Relaxed structures from a DFT study of the reaction H2O(g) → OH* + H* (dissociative adsorption; OH goes to the Al atom and H to the Sb atom) at two bonded surface atoms (bare Al and bare Sb) on clean AlSb(110)

They can include metastable forms and reference structures, such as a clean host or a free molecule. Learned potentials proposed many of the starting structures, and made any amorphous part.

A slab (Al30H14OSb30), relaxed in r2SCAN+rVV10 with the first 24 atoms held:
75
Lattice="13.0637 0 0 0 12.3166 0 0 0 25" pbc="T T F"
H 2.177 3.626 6
H 6.532 3.626 6
H 10.886 3.626 6
H 2.177 9.784 6
H 6.532 9.784 6
H 10.886 9.784 6
H 0 0.912 6.114
H 4.355 0.912 6.114
H 8.709 0.912 6.114
H 0 7.071 6.114
H 4.355 7.071 6.114
H 8.709 7.071 6.114
Al 0 0 7.404
Al 4.355 0 7.404
Al 8.709 0 7.404
Sb 2.177 4.619 7.404
Sb 6.532 4.619 7.404
Sb 10.886 4.619 7.404
Al 0 6.158 7.404
Al 4.355 6.158 7.404
Al 8.709 6.158 7.404
Sb 2.177 10.777 7.404
Sb 6.532 10.777 7.404
Sb 10.886 10.777 7.404
Al 2.173 3.002 9.55
Al 6.539 3.001 9.55
Al 10.886 3.005 9.549
Al 2.178 9.158 9.544
Al 6.533 9.158 9.544
Sb 4.356 1.472 9.603
Sb 8.714 1.465 9.605
Sb 13.061 1.466 9.606
Sb 0 7.619 9.612
Sb 4.356 7.621 9.595
Sb 8.713 7.619 9.612
Al 10.888 9.165 9.554
Al 4.358 6.034 11.708
Sb 2.18 10.701 11.738
Sb 6.536 10.702 11.739
Sb 2.173 4.502 11.77
Sb 6.543 4.502 11.767
Sb 10.887 4.498 11.775
Al 8.715 6.06 11.758
Al 13.062 6.057 11.757
Sb 10.889 10.697 11.764
Al 0.005 12.249 11.765
Al 4.357 12.254 11.76
Al 8.71 12.25 11.766
Sb 4.356 7.609 13.822
Sb 4.357 1.509 13.942
Sb 0.005 7.642 13.913
Sb 8.711 7.646 13.914
Al 2.203 9.17 13.94
Al 6.509 9.169 13.942
Sb 0.03 1.482 13.958
Sb 8.687 1.484 13.957
Al 10.891 3.012 14.039
Al 10.891 9.186 13.996
Al 2.189 3.084 14.072
Al 6.525 3.084 14.07
Al 0.012 5.615 15.6
Al 8.704 5.617 15.598
Al 8.722 11.739 15.598
Al 13.056 11.736 15.598
Al 4.356 11.762 15.569
Al 4.354 5.945 15.883
Sb 2.197 10.446 16.318
Sb 6.516 10.449 16.318
Sb 10.889 4.346 16.361
Sb 2.214 4.419 16.389
Sb 6.501 4.423 16.385
Sb 10.888 10.449 16.374
H 3.584 7.944 17.242
H 5.132 7.942 17.245
O 4.357 7.346 17.273

A slab (Al30H14OSb30), relaxed in r2SCAN+rVV10 with the first 24 atoms held:
75
Lattice="13.0637 0 0 0 12.3166 0 0 0 25" pbc="T T F"
H 2.177 3.626 6
H 6.532 3.626 6
H 10.886 3.626 6
H 2.177 9.784 6
H 6.532 9.784 6
H 10.886 9.784 6
H 0 0.912 6.114
H 4.355 0.912 6.114
H 8.709 0.912 6.114
H 0 7.071 6.114
H 4.355 7.071 6.114
H 8.709 7.071 6.114
Al 0 0 7.404
Al 4.355 0 7.404
Al 8.709 0 7.404
Sb 2.177 4.619 7.404
Sb 6.532 4.619 7.404
Sb 10.886 4.619 7.404
Al 0 6.158 7.404
Al 4.355 6.158 7.404
Al 8.709 6.158 7.404
Sb 2.177 10.777 7.404
Sb 6.532 10.777 7.404
Sb 10.886 10.777 7.404
Al 6.535 3.001 9.548
Al 2.176 9.158 9.548
Al 6.531 9.156 9.542
Sb 4.353 1.47 9.601
Sb 8.713 1.466 9.605
Sb 13.059 1.465 9.605
Al 2.171 3.003 9.551
Al 10.886 3.007 9.551
Sb 4.353 7.619 9.601
Sb 8.712 7.622 9.609
Sb 13.061 7.618 9.611
Al 10.889 9.163 9.552
Al 4.348 6.045 11.728
Sb 2.174 10.69 11.75
Sb 6.534 10.699 11.734
Sb 2.167 4.51 11.766
Sb 6.534 4.51 11.761
Sb 10.88 4.508 11.772
Al 8.707 6.066 11.755
Al 13.058 6.066 11.762
Sb 10.894 10.685 11.763
Al 0.004 12.247 11.763
Al 4.35 12.244 11.752
Al 8.717 12.235 11.754
Sb 0.015 1.502 13.937
Sb 4.348 1.504 13.921
Sb 8.694 1.462 13.942
Sb 0.003 7.643 13.924
Sb 4.347 7.625 13.852
Sb 8.704 7.639 13.922
Al 6.509 9.175 13.942
Al 6.534 3.045 14.028
Al 10.88 3.022 14.03
Al 2.188 9.19 13.985
Al 10.884 9.185 14.003
Al 2.188 3.083 14.061
Al 0.038 5.617 15.61
Al 8.722 5.595 15.591
Al 8.7 11.726 15.597
Al 4.303 11.775 15.565
Al 13.04 11.767 15.581
Al 4.409 5.901 15.855
Sb 6.534 4.352 16.347
Sb 2.152 10.478 16.35
Sb 6.473 10.464 16.312
Sb 10.91 4.341 16.364
Sb 2.243 4.412 16.383
Sb 10.879 10.463 16.372
H 5.053 8.081 17.056
O 4.585 7.247 17.282
H 4.915 6.959 18.144
